{"compound": "HfGeZr₂O₈", "space_group": "P4̄2m, tetragonal", "method": "SevenNet-0 (machine-learned potential)", "excess enthalpy over a mechanical mixture of Pban HfZrO₄ and Pban GeZrO₄ [meV/atom]": -24.00}